Computed values

crystal & space group & system & theory & remark & result \\
\hline
5-atom Sn cluster supported on α-cristobalite SiO$_{2}$(101) with a single-silanol density of 4.9 nm⁻² & - & minimum-energy configuration found, non-reacted with the surface & DFT (PBEsol) & the same calculation in r2SCAN+rVV10 missed its lab check & binding energy per atom against isolated adatoms (positive if bound) 2.04 eV; energy to detach one atom as an isolated adatom 2.55 eV; energy to split into adsorbed clusters of 3 and 2 atoms 4.14 eV \\
H-terminated Si(100)-(2×1) (one H per dimer atom) & - & etch step (*Si)2(*SiH)SnF + HF(g) → (*Si)2SnF2 + *SiH2 (HF breaking the Sn-Si dimer bond; Sn in place of the reacting Si atom), simulation cell of 1.18 nm² & RPBE//r²SCAN+rVV10 & r2SCAN+rVV10 missed its lab check on barriers & activation barrier (from the adsorbed state) 1.30 eV; transition-state energy (relative to the separated reactants) 1.06 eV; reverse barrier 1.12 eV \\
Si2N2O & Cmc21 & vacancy of O next to a vacancy of O, charge +1, spin 1/2, about Cs symmetry, nucleus: Si with 1 O at 1.63 Å and 3 N at 1.72 to 1.75 Å, 2.99 Å from the atom with the most spin, mean of 2 alike & PBEsol on HSE06 geometries & this charge is never the stable one & net spin on the atom (in its Voronoi cell) 0.005 electrons \\
amorphous Ga$_{2}$O$_{3}$ (a-Ga$_{2}$O$_{3}$) & - & H atom (neighbours Ga at 1.65 Å (which has 4 O), Ga at 1.70 Å (4 O); nearest O at 2.35 and 2.46 Å) at an O vacancy holding one H (charge 0; as H on metal; the missing O was bonded to 3 Ga; nearest metals Ga at 1.7 Å, Ga at 1.8 Å, Ga at 2.4 Å, Ga at 3.0 Å and Ga at 3.2 Å) & r2SCAN meta-GGA & not checked against measurements; a learned potential made the glass; this form is never the stable one in HSE06 & isotropic ¹H hyperfine coupling -0.1 MHz; principal ¹H hyperfine value (smallest in size) -0.8 MHz; principal ¹H hyperfine value (middle in size) -1.3 MHz; principal ¹H hyperfine value (largest in size) 1.7 MHz \\
Cu$_{2}$O(100) model of the Cu native oxide, with 5.6 bridging OH sites per nm² & - & reaction O-H* + Ru(tmm)(CO)3 → O-Ru(CO)3(tmm·H)* (Ru(tmm)(CO)3 = tricarbonyl(trimethylenemethane)ruthenium) at a full inhibitor layer of (dimethylamino)trimethylsilane (bound by SiMe3(NMe2) + H* → SiC3H9* + C2H7N; 2.8 per nm²), 1.43 nm² surface unit cell, gas-phase pressure of 10 Pa & transition-state theory on optB88-vdW//r²SCAN+rVV10 & not checked against measurements; from a constrained structure, not a true saddle; with estimated vibrations & Arrhenius activation energy of the reaction from the adsorbed state (250 °C) 3.92 eV; log10 of the rate constant of the reaction from the adsorbed state in s⁻¹ (250 °C) -24.9; log10 of the reaction probability per collision (250 °C) -39.2 \\
amorphous InGaZnO4 & - & Ga atom (bonded to 4 O at 1.82 to 1.92 Å), defect-free, quenched sample 3 & HSE06 on r²SCAN geometries & such values missed their lab check; a learned potential made the glass & quadrupole coupling C_Q of ⁷¹Ga 25.7 MHz \\
bare Mo(110) & - & bis(cyclopentadienyl)dihydridomolybdenum adsorbed on a full inhibitor layer of butanethiol (bound by BuSH → C4H9S* + ½ H2; 5.9 per nm²), 1.54 nm² cell & optB88-vdW//r²SCAN+rVV10 & not checked against measurements & molecular adsorption energy (negative if bound) -0.53 eV \\
clean (0001) surface of cobalt & - & surface Co atom (bonded to 9 Co, and to O of the adsorbate; 0.1 Å above the adsorbate-free surface's top heavy atom; one of 4 alike) beside reacted H2O2 (split into 2 × OH (on Co)), surface coverage 1.19 nm⁻² & r²SCAN+rVV10 & other products may be lower & shortest bond length Co-Co 2.38 Å; longest bond length Co-Co 2.63 Å; bond length Co-O (to the adsorbate) 1.98 Å \\
InP & F-43m & in shear on (111) along [-1-12], other stresses relaxed & r2SCAN meta-GGA & - & lowest phonon frequency (over a small supercell's wavevectors without the translations, negative if imaginary, at 21% shear strain) 1.49 THz; lowest phonon frequency (over a small supercell's wavevectors without the translations, negative if imaginary, at 28% shear strain) 1.22 THz \\
Gd-doped polar orthorhombic ZrO$_{2}$ (Pca2₁) with Gd on 6.25% of cation sites and charge-compensating vacancies on 1.56% of O sites & - & (001) film, +1% biaxial strain, Zr$_{30}$Gd$_{2}$O$_{63}$ SQS cell, single domain, axis 1 = long axis, axis 3 ∥ P (fluorite reference) & r2SCAN meta-GGA & not checked against measurements & piezoelectric constant d33,f of a clamped film (along its normal) -3.87 pm/V \\
gas-phase reaction [Mg(acac)2]2 → 2 Mg(acac)2 & - & acac: acetylacetonato & ωB97M(2)//PBE0-D3(BJ) & not checked against measurements & dissociation enthalpy at 298 K 125.9 kJ/mol \\
amorphous In-Ga-Zn oxide (In:Ga:Zn = 1:1:4) & - & O atom (bonded to 2 In and 2 Zn; 2.80 Å from the defect) at an O vacancy (charge 0; the missing O was bonded to 1 Ga and 2 Zn; nearest metals Zn at 1.5 Å, Ga at 1.6 Å, Zn at 1.8 Å, Zn at 3.4 Å and In at 3.6 Å) & r2SCAN meta-GGA & such values missed their lab check; a learned potential made the glass & quadrupole coupling C_Q of ¹⁷O 0.93 MHz; field-gradient asymmetry η 0.57 \\
isolated neutral Se–Bi diatomic system & - & lowest-lying state found, measured from the free-atom dissociation limit & scalar-relativistic MP2 & not checked against measurements & interaction energy (0.8 Å apart) 648.0 eV; interaction energy (0.9 Å apart) 398.8 eV; interaction energy (1 Å apart) 249.5 eV \\
Ru(0001) with 1 ML of H in fcc sites & - & Ta atom (in C10H31N5Ta, which has no bond to the surface; bonded to 5 N) of reacted Ta(NMe2)5 (turned into C10H31N5Ta (with H from the slab, with no bond to the surface)), surface coverage 0.99 nm⁻² & r²SCAN on r²SCAN+rVV10 geometries & other products may be lower; the hole is probably overscreened in this small cell; a charge-transfer final state, so the main line may lie higher & Bader charge of Ta (with the core hole, counting its charge) 2.06 e; adsorbate's gain of Bader electrons with the core hole (which overstates the charge transfer) 1.01 \\
amorphous oxide of In and Zn in the atomic ratio 5:1 & - & O atom (bonded to 3 In and 1 Zn at 1.95 to 2.43 Å), pristine, quenched model 1 & r2SCAN meta-GGA & such values missed their lab check; a learned potential made the glass & quadrupole coupling C_Q of ¹⁷O 3.79 MHz; field-gradient asymmetry η 0.46 \\
surface decomposition of MoOI$_{4}$* to MoOI$_{3}$* + I* on the Si termination of tetragonal-phase MoSi$_{2}$(112) & - & - & RPBE//rev-vdW-DF2 & the surface itself rearranges & activation barrier from the adsorbed reactant 0.25 eV \\